Calculated properties

Calculations on SiO₂ in the CHA framework with CF₂ at 2 bridging sites with PBE perturbation theory for the electronic part and Born charges, with r2SCAN-D4 force constants yield an ε_static of 2.91.
Calculations on SiGeO₄ in the CHA framework with CH₂ at 0 bridging sites with PBE-D4 yield an ε_static of 3.61, an E_b(H₂O) of 39.7 kJ mol⁻¹ and a volumetric mass density of 2.13 g cm⁻³.